When Tl4BaV2O8 (R-3m, No. 166) is calculated with r2SCAN+rVV10, the total magnetic moment per atom is 0.00 μB per atom.